DFT results

* ScInSb2 (space group C2221): r2SCAN+rVV10 magnetization M 0.0 μB/atom